Compound & Space group & Theory & Result \\
\hline
SrSi$_{7}$N$_{10}$ & Pc & r²SCAN shifted to the HSE06 gap & refractive index at long wavelengths 1.95; electronic permittivity 3.78; refractive index at 589 nm 1.98; birefringence at long wavelengths 0.015; birefringence at 589 nm 0.016; Abbe number 45 \\
Rb$_{2}$CuF$_{6}$ & I4/mmm & r²SCAN shifted to the HSE06 gap & refractive index at long wavelengths 1.67; electronic permittivity 2.79; refractive index at 589 nm 2.03; birefringence at long wavelengths 0.046; birefringence at 589 nm 0.449; onset of direct absorption at 1 per μm 2.07 eV \\
Rb$_{2}$NpPuBr$_{8}$ & P$\bar{1}$ & r²SCAN+rVV10 shifted to the HSE06 gap & refractive index at long wavelengths 1.74; electronic permittivity 3.04; refractive index at 589 nm 1.78; birefringence at long wavelengths 0.081; birefringence at 589 nm 0.106; onset of direct absorption at 1 per μm 2.81 eV \\
Cs$_{2}$CuCl$_{3}$ & C2/c & r²SCAN+rVV10 shifted to the HSE06 gap & refractive index at long wavelengths 1.69; electronic permittivity 2.85; refractive index at 589 nm 1.71; birefringence at long wavelengths 0.047; birefringence at 589 nm 0.051; Abbe number 41 \\
K$_{4}$Ac$_{3}$BiO$_{8}$ & R$\bar{3}$m & r²SCAN shifted to the HSE06 gap & refractive index at long wavelengths 1.95; electronic permittivity 3.82; refractive index at 589 nm 2.01; birefringence at long wavelengths 0.116; birefringence at 589 nm 0.131; Abbe number 23 \\
K3Sm2DyS6 & C2/m & r²SCAN+rVV10 shifted to the HSE06 gap & refractive index at long wavelengths 2.17; electronic permittivity 4.70; refractive index at 589 nm 2.27; birefringence at long wavelengths 0.112; birefringence at 589 nm 0.141; Abbe number 15 \\
PbAc$_{2}$S$_{4}$ & I$\bar{4}$2d & r²SCAN+rVV10 shifted to the HSE06 gap & refractive index at long wavelengths 2.72; electronic permittivity 7.38; refractive index at 589 nm 2.91; birefringence at long wavelengths 0.038; birefringence at 589 nm 0.053; Abbe number 11 \\
InAl$_{2}$Br$_{8}$ & C2/m & r²SCAN+rVV10 shifted to the HSE06 gap & refractive index at long wavelengths 2.10; electronic permittivity 4.43; refractive index at 589 nm 1.93; birefringence at long wavelengths 0.344; birefringence at 589 nm 0.135; onset of direct absorption at 1 per μm 0.99 eV \\
Nb2FeRuSb2 & Pm & r²SCAN shifted to the HSE06 gap & refractive index at long wavelengths 4.35; electronic permittivity 18.9; refractive index at 589 nm 6.28; birefringence at long wavelengths 0.021; birefringence at 589 nm 0.088; onset of direct absorption at 1 per μm 1.92 eV \\
Rb3Tb2DyTe6 & C2/m & r²SCAN+rVV10 shifted to the HSE06 gap & refractive index at long wavelengths 2.47; electronic permittivity 6.10; refractive index at 589 nm 2.76; birefringence at long wavelengths 0.153; birefringence at 589 nm 0.274; onset of direct absorption at 1 per μm 2.88 eV \\
GdBi$_{3}$O$_{4}$Cl$_{4}$ & Pmm2 & r²SCAN+rVV10 shifted to the HSE06 gap & refractive index at long wavelengths 2.26; electronic permittivity 5.10; refractive index at 589 nm 2.33; birefringence at long wavelengths 0.122; birefringence at 589 nm 0.132; Abbe number 24 \\
Rb$_{2}$LiYBr$_{6}$ elpasolite & Fm$\bar{3}$m & r²SCAN+rVV10 shifted to the HSE06 gap & refractive index at long wavelengths 1.78; electronic permittivity 3.16; refractive index at 589 nm 1.81; Abbe number 31; onset of direct absorption at 1 per μm 5.43 eV; calculated onset above band gap 0.15 eV \\
Mg$_{2}$TeSe & I$\bar{4}$2d & r²SCAN+rVV10 shifted to the HSE06 gap & refractive index at long wavelengths 2.20; electronic permittivity 4.85; refractive index at 589 nm 2.32; birefringence at long wavelengths 0.003; birefringence at 589 nm 0.002; Abbe number 14 \\
Cs$_{3}$Bi$_{2}$Cl$_{9}$ & P$\bar{3}$m1 & r²SCAN+rVV10 shifted to the HSE06 gap & refractive index at long wavelengths 1.91; electronic permittivity 3.65; refractive index at 589 nm 1.98; birefringence at long wavelengths 0.003; birefringence at 589 nm 0.004; Abbe number 17 \\
KAl$_{5}$S$_{8}$ & C2/m & r²SCAN shifted to the HSE06 gap & refractive index at long wavelengths 2.36; electronic permittivity 5.58; refractive index at 589 nm 2.46; birefringence at long wavelengths 0.026; birefringence at 589 nm 0.034; Abbe number 20 \\
MgFeCrO$_{4}$ & P4$_{1}$22 & r²SCAN+U shifted to the HSE06 gap & refractive index at long wavelengths 2.08; electronic permittivity 4.33; refractive index at 589 nm 2.16; birefringence at long wavelengths 0.011; birefringence at 589 nm 0.011; Abbe number 16 \\
C15H18N2O2S & P-1 & r²SCAN+rVV10 shifted to the HSE06 gap & refractive index at long wavelengths 1.78; electronic permittivity 3.18; refractive index at 589 nm 1.83; birefringence at long wavelengths 0.118; birefringence at 589 nm 0.133; Abbe number 21 \\
PtHBr & Ama2 & r²SCAN+rVV10 shifted to the HSE06 gap & refractive index at long wavelengths 2.71; electronic permittivity 7.37; refractive index at 589 nm 3.03; birefringence at long wavelengths 0.856; birefringence at 589 nm 1.178; Abbe number 5.2 \\
tetragonal AgCdF₄ & I4/mcm, No. 140 & r²SCAN shifted to the HSE06 gap & refractive index at long wavelengths 1.72; electronic permittivity 2.96; refractive index at 589 nm 1.78; birefringence at long wavelengths 0.113; birefringence at 589 nm 0.156; Abbe number 12 \\
SiOCl$_{2}$ & P$\bar{1}$ & r²SCAN+rVV10 shifted to the HSE06 gap & refractive index at long wavelengths 1.60; electronic permittivity 2.56; refractive index at 589 nm 1.61; birefringence at long wavelengths 0.093; birefringence at 589 nm 0.099; Abbe number 59 \\
Li$_{2}$BaP$_{2}$O$_{7}$ & C2/c & r²SCAN shifted to the HSE06 gap & refractive index at long wavelengths 1.62; electronic permittivity 2.63; refractive index at 589 nm 1.63; birefringence at long wavelengths 0.017; birefringence at 589 nm 0.018; Abbe number 78 \\
Tl$_{2}$BiPuS$_{4}$ & P2/m & r²SCAN+rVV10 shifted to the HSE06 gap & refractive index at long wavelengths 2.94; electronic permittivity 8.63; refractive index at 589 nm 3.30; birefringence at long wavelengths 0.069; birefringence at 589 nm 0.091; onset of direct absorption at 1 per μm 1.94 eV \\
Li$_{2}$PbSnCl$_{6}$ & R3 & r²SCAN+rVV10 shifted to the HSE06 gap & refractive index at long wavelengths 2.00; electronic permittivity 4.00; refractive index at 589 nm 2.06; birefringence at long wavelengths 0.024; birefringence at 589 nm 0.029; Abbe number 21 \\
RbGa3 & I-4m2 & r²SCAN shifted to the HSE06 gap & refractive index at long wavelengths 4.92; electronic permittivity 24.3; refractive index at 589 nm 4.74; birefringence at long wavelengths 0.589; birefringence at 589 nm 1.660; onset of direct absorption at 1 per μm 0.79 eV \\